Calculated properties

When Li₂CuPdO₄ (space group #10) is calculated with r²SCAN shifted to the HSE06 gap, the long-wavelength limit of the optical refractive index n∞ is 2.44, the electronic part of the relative permittivity (εel) is 5.96, the n at 589 nm is 2.64, the long-wavelength refractive-index anisotropy is 0.227, the optical birefringence at 589 nm is 0.313 and the direct absorption edge (α = 1 μm⁻¹) is 2.58 eV.
We ran r²SCAN+U shifted to the HSE06 gap on FePtInO₆ (space group #102) and found that its long-wavelength limit of the optical refractive index n∞ is 3.97, its electronic part of the relative permittivity (εel) is 15.7, its n at 589 nm is 2.01, its long-wavelength refractive-index anisotropy is 0.360, its optical birefringence at 589 nm is 0.076 and its direct absorption edge (α = 1 μm⁻¹) is 0.92 eV.
We ran r²SCAN shifted to the HSE06 gap on pseudo-hollandite RbCr₅Se₈ and found that its long-wavelength limit of the optical refractive index n∞ is 3.28, its electronic part of the relative permittivity (εel) is 10.8, its n at 589 nm is 3.32, its long-wavelength refractive-index anisotropy is 0.192, its optical birefringence at 589 nm is 0.622 and its direct absorption edge (α = 1 μm⁻¹) is 1.24 eV.
When PbHo₂S₄ (space group #62) is calculated with r²SCAN shifted to the HSE06 gap, the long-wavelength limit of the optical refractive index n∞ is 2.62, the electronic part of the relative permittivity (εel) is 6.85, the n at 589 nm is 2.80, the long-wavelength refractive-index anisotropy is 0.030, the optical birefringence at 589 nm is 0.031 and the Abbe number (νd) is 12.
We ran r²SCAN shifted to the HSE06 gap on cuspidine-type Pr₄Ga₂O₉ and found that its long-wavelength limit of the optical refractive index n∞ is 1.88, its electronic part of the relative permittivity (εel) is 3.54, its n at 589 nm is 1.91, its long-wavelength refractive-index anisotropy is 0.014, its optical birefringence at 589 nm is 0.015 and its Abbe number (νd) is 41.
When Cs₃(SeO₄)₂ (space group #5) is calculated with r²SCAN shifted to the HSE06 gap, the long-wavelength limit of the optical refractive index n∞ is 1.79, the electronic part of the relative permittivity (εel) is 3.20, the n at 589 nm is 2.52, the long-wavelength refractive-index anisotropy is 0.394, the optical birefringence at 589 nm is 1.956 and the direct absorption edge (α = 1 μm⁻¹) is 2.17 eV.
When CsRbAuAs (space group #40) is calculated with r²SCAN+rVV10 shifted to the HSE06 gap, the long-wavelength limit of the optical refractive index n∞ is 2.62, the electronic part of the relative permittivity (εel) is 6.87, the n at 589 nm is 3.26, the long-wavelength refractive-index anisotropy is 0.485, the optical birefringence at 589 nm is 1.011 and the direct absorption edge (α = 1 μm⁻¹) is 1.84 eV.
When RbKHgBr4 (space group P21/m) is calculated with r²SCAN+rVV10 shifted to the HSE06 gap, the long-wavelength limit of the optical refractive index n∞ is 1.80, the electronic part of the relative permittivity (εel) is 3.25, the n at 589 nm is 1.86, the long-wavelength refractive-index anisotropy is 0.025, the optical birefringence at 589 nm is 0.016 and the Abbe number (νd) is 18.
When NaCoZrSe3 (space group P21/m) is calculated with r²SCAN shifted to the HSE06 gap, the long-wavelength limit of the optical refractive index n∞ is 2.97, the electronic part of the relative permittivity (εel) is 8.85, the n at 589 nm is 3.24, the long-wavelength refractive-index anisotropy is 0.633, the optical birefringence at 589 nm is 0.684 and the direct absorption edge (α = 1 μm⁻¹) is 1.13 eV.
When Na₆O(SO₄)₂ (space group #225) is calculated with r²SCAN shifted to the HSE06 gap, the long-wavelength limit of the optical refractive index n∞ is 1.52, the electronic part of the relative permittivity (εel) is 2.31, the n at 589 nm is 1.53, the Abbe number (νd) is 53, the direct absorption edge (α = 1 μm⁻¹) is 4.75 eV and the calculated onset energy in excess of the band gap Eg is 0.05 eV.
We ran r²SCAN shifted to the HSE06 gap on Ge₂As₂O₇ (space group #2) and found that its long-wavelength limit of the optical refractive index n∞ is 1.74, its electronic part of the relative permittivity (εel) is 3.03, its n at 589 nm is 1.77, its long-wavelength refractive-index anisotropy is 0.035, its optical birefringence at 589 nm is 0.038 and its Abbe number (νd) is 36.
We ran r²SCAN+U shifted to the HSE06 gap on MgMnP₄O₁₂ (space group #15) and found that its long-wavelength limit of the optical refractive index n∞ is 1.59, its electronic part of the relative permittivity (εel) is 2.54, its n at 589 nm is 1.60, its long-wavelength refractive-index anisotropy is 0.027, its optical birefringence at 589 nm is 0.028 and its Abbe number (νd) is 78.
When NaIrIO6 (space group P312) is calculated with r²SCAN shifted to the HSE06 gap, the long-wavelength limit of the optical refractive index n∞ is 2.39, the electronic part of the relative permittivity (εel) is 5.72, the n at 589 nm is 2.14, the long-wavelength refractive-index anisotropy is 0.664, the optical birefringence at 589 nm is 0.822 and the direct absorption edge (α = 1 μm⁻¹) is 1.68 eV.
We ran r²SCAN+rVV10 shifted to the HSE06 gap on Rb₂PdCrS₄ (space group #70) and found that its long-wavelength limit of the optical refractive index n∞ is 2.62, its electronic part of the relative permittivity (εel) is 6.85, its n at 589 nm is 2.98, its long-wavelength refractive-index anisotropy is 0.611, its optical birefringence at 589 nm is 1.703 and its direct absorption edge (α = 1 μm⁻¹) is 1.36 eV.
When ordered Ba₀.₂₅Sr₀.₂₅Ca₀.₅S (space group #74) is calculated with r²SCAN+rVV10 shifted to the HSE06 gap, the long-wavelength limit of the optical refractive index n∞ is 2.13, the electronic part of the relative permittivity (εel) is 4.52, the n at 589 nm is 2.21, the long-wavelength refractive-index anisotropy is 0.005, the optical birefringence at 589 nm is 0.007 and the Abbe number (νd) is 17.
When CsAlBP2O8(OH) (space group P21/c) is calculated with r²SCAN shifted to the HSE06 gap, the long-wavelength limit of the optical refractive index n∞ is 1.57, the electronic part of the relative permittivity (εel) is 2.48, the n at 589 nm is 1.58, the long-wavelength refractive-index anisotropy is 0.010, the optical birefringence at 589 nm is 0.010 and the Abbe number (νd) is 91.
We ran r²SCAN shifted to the HSE06 gap on La₂Pr₂O₄Se₃ (space group #38) and found that its long-wavelength limit of the optical refractive index n∞ is 2.60, its electronic part of the relative permittivity (εel) is 6.77, its n at 589 nm is 3.11, its long-wavelength refractive-index anisotropy is 0.949, its optical birefringence at 589 nm is 1.941 and its direct absorption edge (α = 1 μm⁻¹) is 2.36 eV.
We ran r²SCAN shifted to the HSE06 gap on GaMo₄Se₈ (space group #44) and found that its long-wavelength limit of the optical refractive index n∞ is 3.50, its long-wavelength refractive-index anisotropy is 0.014, its optical birefringence at 589 nm is 0.110, its direct absorption edge (α = 1 μm⁻¹) is 0.92 eV, its calculated onset energy in excess of the band gap Eg is 0.02 eV and its linear absorption coefficient (direct transitions, 589 nm) is 4.3 per μm.
When SrCr2O4 (space group P21/m) is calculated with r²SCAN+U shifted to the HSE06 gap, the long-wavelength limit of the optical refractive index n∞ is 2.03, the electronic part of the relative permittivity (εel) is 4.12, the n at 589 nm is 2.08, the long-wavelength refractive-index anisotropy is 0.053, the optical birefringence at 589 nm is 0.061 and the Abbe number (νd) is 29.
We ran r²SCAN+rVV10 shifted to the HSE06 gap on FrCmPo₂ (space group #166) and found that its long-wavelength limit of the optical refractive index n∞ is 2.71, its electronic part of the relative permittivity (εel) is 7.37, its n at 589 nm is 3.33, its long-wavelength refractive-index anisotropy is 0.162, its optical birefringence at 589 nm is 0.404 and its direct absorption edge (α = 1 μm⁻¹) is 1.88 eV.
We ran r²SCAN shifted to the HSE06 gap on BaTaVO6 (space group P3) and found that its long-wavelength limit of the optical refractive index n∞ is 2.06, its electronic part of the relative permittivity (εel) is 4.25, its n at 589 nm is 2.13, its long-wavelength refractive-index anisotropy is 0.183, its optical birefringence at 589 nm is 0.214 and its Abbe number (νd) is 20.
When BiGaO₃ (space group #62) is calculated with r²SCAN shifted to the HSE06 gap + spin-orbit coupling, the long-wavelength limit of the optical refractive index n∞ is 2.49, the electronic part of the relative permittivity (εel) is 6.22, the n at 589 nm is 2.63, the long-wavelength refractive-index anisotropy is 0.049, the optical birefringence at 589 nm is 0.060 and the Abbe number (νd) is 14.
When Mg₂PuIrO₈ (space group #65) is calculated with r²SCAN shifted to the HSE06 gap, the long-wavelength limit of the optical refractive index n∞ is 3.07, the electronic part of the relative permittivity (εel) is 9.43, the n at 589 nm is 2.69, the long-wavelength refractive-index anisotropy is 1.454, the optical birefringence at 589 nm is 0.992 and the direct absorption edge (α = 1 μm⁻¹) is 0.90 eV.
When InWO₄Cl (space group #12) is calculated with r²SCAN shifted to the HSE06 gap, the long-wavelength limit of the optical refractive index n∞ is 1.79, the electronic part of the relative permittivity (εel) is 3.20, the n at 589 nm is 1.82, the long-wavelength refractive-index anisotropy is 0.030, the optical birefringence at 589 nm is 0.032 and the Abbe number (νd) is 37.